First-principles data

amorphous In-Ga-Zn oxide (In:Ga:Zn = 4:1:1), In atom (bonded to 6 O; 3.80 Å from the defect) at an O vacancy (charge 0; the missing O was bonded to 2 In and 2 Ga; nearest metals Ga at 1.5 Å, Ga at 1.7 Å, In at 2.3 Å, In at 2.4 Å and Ga at 3.4 Å) | HSE06 on r2SCAN geometries (remark: such values missed their lab check, which had only other elements; a learned potential made the glass; the structure isn't a minimum in HSE06) | quadrupole coupling C_Q of ¹¹⁵In -219 MHz
In2O3 in the amorphous state, In atom (bonded to 5 O; 2.71 Å from the defect) at an O vacancy (charge 0; the missing O was bonded to 4 In; nearest metals In at 1.6 Å, In at 2.1 Å, In at 2.1 Å and In at 2.7 Å) | LAK on r2SCAN geometries (remark: such values missed their lab check, which had only other elements; a learned potential made the glass; it may ionize in a larger cell) | quadrupole coupling C_Q of ¹¹⁵In 338 MHz
InGaZnO4 in the amorphous state, In atom (bonded to 6 O; 3.90 Å from the defect) at interstitial H (charge +1; as a hydroxyl; nearest metals Ga at 2.3 Å, Zn at 2.5 Å, Zn at 2.5 Å, In at 2.6 Å and Zn at 2.7 Å) | HSE06 on r2SCAN geometries (remark: such values missed their lab check, which had only other elements; a learned potential made the glass) | quadrupole coupling C_Q of ¹¹⁵In 225 MHz
amorphous multicomponent oxide with In, Ga and Zn cations in a mole ratio of 3:1:2, In atom (bonded to 6 O; to 5 O without the defect; 2.58 Å from the defect) at interstitial H (charge +1; as a hydroxyl; nearest metals Zn at 2.5 Å, Ga at 2.5 Å, In at 2.6 Å, In at 2.8 Å and In at 2.9 Å) | HSE06 on r2SCAN geometries (remark: such values missed their lab check, which had only other elements; a learned potential made the glass) | quadrupole coupling C_Q of ¹¹⁵In 293 MHz
amorphous In-Ga-Zn oxide (In:Ga:Zn = 2:1:1), In atom (bonded to 6 O; 3.89 Å from the defect) at interstitial H (charge -1; as a hydroxyl; nearest metals In at 2.5 Å, In at 2.7 Å, Zn at 2.8 Å, Zn at 2.8 Å and In at 2.9 Å) | r²SCAN (remark: such values missed their lab check, which had only other elements; a learned potential made the glass; the structure isn't a minimum in HSE06; metals trap two of the electrons, and in HSE06 such forms are almost never as stable as charge +1; includes a lasting rearrangement of the glass) | quadrupole coupling C_Q of ¹¹⁵In 231 MHz | field-gradient asymmetry η 0.89
amorphous multicomponent oxide with In, Ga and Zn cations in a mole ratio of 3:1:1, In atom (neighbours O at 2.10, 2.13, 2.15, 2.17 and 2.44 Å; nearest metal Zn at 2.90 Å; 2.28 Å from the defect) at an O vacancy (charge +2; the missing O was bonded to 4 In; nearest metals In at 2.3 Å, In at 2.4 Å, In at 2.5 Å, In at 2.6 Å and In at 3.6 Å) | r²SCAN (remark: such values missed their lab check, which had only other elements; a learned potential made the glass) | quadrupole coupling C_Q of ¹¹⁵In -216 MHz | field-gradient asymmetry η 0.41
amorphous multicomponent oxide with In, Ga and Zn cations in a mole ratio of 4:2:3, In atom (bonded to 5 O and 1 H; to 5 O without the defect; 1.87 Å from the defect) at an O vacancy holding one H (charge -1; as H on metal; the missing O was bonded to 2 In and 1 Ga; nearest metals In at 1.9 Å, In at 2.1 Å, Ga at 2.9 Å, In at 3.1 Å and Ga at 3.2 Å) | r²SCAN (remark: such values missed their lab check, which had only other elements; a learned potential made the glass; it may ionize in a larger cell; metals trap two of the electrons, and in HSE06 such forms are almost never as stable as charge +1; includes a lasting rearrangement of the glass) | quadrupole coupling C_Q of ¹¹⁵In 69 MHz | field-gradient asymmetry η 0.43
amorphous In-Zn oxide (In:Zn = 1:3), In atom (with a share of the trapped electrons; neighbours O at 2.16, 2.19, 2.22 and 2.28 Å; nearest metal Zn at 2.77 Å; 1.89 Å from the defect) at an O vacancy (charge 0; the missing O was bonded to 2 In and 2 Zn; nearest metals Zn at 1.5 Å, In at 1.9 Å, In at 2.4 Å, Zn at 2.6 Å and Zn at 3.0 Å) | r²SCAN (remark: such values missed their lab check, which had only other elements; a learned potential made the glass; it may ionize in a larger cell; includes a lasting rearrangement of the glass) | quadrupole coupling C_Q of ¹¹⁵In 291 MHz | field-gradient asymmetry η 0.57
amorphous In-Zn oxide (In:Zn = 1:1), In atom (bonded to 5 O; to 6 O without the defect; 2.33 Å from the defect) at an O vacancy (charge +2; the missing O was bonded to 2 In and 1 Zn; nearest metals In at 2.1 Å, Zn at 2.2 Å, In at 2.3 Å, Zn at 2.9 Å and In at 2.9 Å) | HSE06 on r2SCAN geometries (remark: such values missed their lab check, which had only other elements; a learned potential made the glass) | quadrupole coupling C_Q of ¹¹⁵In 229 MHz
amorphous In-Ga-Zn oxide (In:Ga:Zn = 5:1:6), In atom (bonded to 4 O; to 5 O without the defect; 2.47 Å from the defect) at an O vacancy (charge +2; the missing O was bonded to 2 In and 2 Zn; nearest metals In at 2.5 Å, Zn at 2.6 Å, Zn at 2.6 Å, Zn at 2.6 Å and In at 2.7 Å) | r²SCAN (remark: such values missed their lab check, which had only other elements; a learned potential made the glass) | quadrupole coupling C_Q of ¹¹⁵In 389 MHz | field-gradient asymmetry η 0.52
amorphous multicomponent oxide with In, Ga and Zn cations in a mole ratio of 2:2:1, In atom (bonded to 5 O at 2.01 to 2.32 Å), no defects, quench #7 | r²SCAN (remark: such values missed their lab check, which had only other elements; a learned potential made the glass; the sign means little, as η is near 1) | quadrupole coupling C_Q of ¹¹⁵In -247 MHz | field-gradient asymmetry η 0.92
amorphous multicomponent oxide with In, Ga and Zn cations in a mole ratio of 1:1:2, In atom (with a share of the trapped electrons; neighbours O at 2.16, 2.17, 2.19, 2.20 and 2.61 Å; nearest metal In at 2.96 Å; 3.96 Å from the defect) at an O vacancy holding one H (charge -1; as H on metal; the missing O was bonded to 1 In, 1 Ga and 2 Zn; nearest metals Zn at 1.9 Å, Zn at 1.9 Å, In at 2.5 Å, Ga at 2.9 Å and In at 3.4 Å) | LAK on r2SCAN geometries (remark: such values missed their lab check, which had only other elements; a learned potential made the glass; it may ionize in a larger cell; metals trap two of the electrons, and in HSE06 such forms are almost never as stable as charge +1; includes a lasting rearrangement of the glass) | quadrupole coupling C_Q of ¹¹⁵In 147 MHz | field-gradient asymmetry η 0.39